Computed values

orthorhombic Hf2TiCN2 (010) (Imm2), 6.8 Å film; GGA-PBE; surface energy: 1.45 J/m²
rhombohedral VWCN (11-20) (R3m), 7.6 Å film; r²SCAN (remark: doubtful: it includes the strain energy of another functional's geometry); surface energy: 2.35 J/m²
C38-type manganese aluminum germanide (100), 5.8 Å film; LDA (remark: doubtful: it includes the strain energy of another functional's geometry); surface energy: 1.79 J/m²
AlB2-type scandium diboride (11-20), 6.3 Å film; GGA-PBEsol; surface energy: 3.31 J/m²
Sn2SeTe (R-3m), (11-20) surface, 4.3 Å film; GGA-PBEsol; surface energy: 0.25 J/m²
orthorhombic SrSbBr (100) (Fdd2), 4.9 Å film; GGA-PBE (remark: doubtful: it includes the strain energy of another functional's geometry); surface energy: -0.16 J/m²
orthorhombic PtPd3Ni2Si3 (010) (Amm2), 21.1 Å film; GGA-PBEsol; surface energy: 2.13 J/m²
Mg2Cu (Fddd), (010) surface, 4.5 Å film; EAM (force field); surface energy: 0.65 J/m²
B3 beryllium telluride (110), 11.9 Å film; GGA-PBEsol; surface energy: 0.53 J/m²
wurtzite zinc telluride (10-10) (P6_3mc), 3.7 Å film; PET-OMat-S (machine-learned potential); surface energy: 0.18 J/m² [experimental value: ZnTe (F-43m): surface energy 0.56 J/m² ((110) face, fracture energy, fracture experiments)]
Pt2Mo-type VNi2 (001), 7.5 Å film; r²SCAN (remark: doubtful: it includes the strain energy of another functional's geometry); surface energy: 2.99 J/m²
β-NaFeO2-type magnesium silicon nitride (100), 10.6 Å film; GGA-PBE; surface energy: 1.86 J/m²
La2WO6 (R-3), (11-20) surface, 9.6 Å film; MACE-MPA-0 (machine-learned potential); surface energy: 0.79 J/m²
rock salt zirconium carbide (001), 11.8 Å film; WC (remark: doubtful: it includes the strain energy of another functional's geometry); surface energy: 1.84 J/m² [experimental value: ZrC (Fm-3m): mean surface energy 0.9 J/m²]
monoclinic GeSi2N4 (010) (P2_1/m), 6.0 Å film; GGA-PBEsol; surface energy: 2.53 J/m²
monoclinic BiSbSeTe2 (010) (Cm), 8.5 Å film; GGA-PBEsol; surface energy: 0.42 J/m²
moganite (silica) (C2/c), (001) facet, 13.7 Å film; BKS (force field) (remark: doubtful); surface energy: 3.08 J/m² [experimental value: SiO2 (phase not stated): mean surface energy 0.2577 J/m² (powder, filler surface in air, sum of dispersion and polar components, gravimetric wetting measurement)]
monoclinic ordered Sn0.5Ge0.5O2 (001) (P2_1/c), 10.2 Å film; GGA-PBEsol; surface energy: 1.46 J/m²
Co (Fm-3m), (110) surface, 7.4 Å film; EAM (force field); surface energy: 2.28 J/m² [experimental value: Co (Fm-3m): mean surface energy 2.282 J/m² (high temperature, near melting point)]
trigonal ordered InP0.5Sb0.5 (11-20) (P3m1), 8.9 Å film; LDA (remark: doubtful: it includes the strain energy of another functional's geometry); surface energy: 0.46 J/m²
trigonal InGa2PAs2 (11-20) (P3m1), 8.1 Å film; PET-OMAD-S+D3(BJ) (machine-learned potential); surface energy: 0.85 J/m²
orthorhombic ordered PtGe0.5Si0.5 (100) (Pmma), 4.9 Å film; GGA-PBEsol; surface energy: 0.81 J/m²
Ni4As3Bi (Imm2), (100) surface, 9.2 Å film; GGA-PBEsol; surface energy: 0.98 J/m²
hexagonal manganese telluride (11-20), 8.4 Å film; SevenNet-l3i5 (machine-learned potential) (remark: not the ground state); surface energy: 0.47 J/m²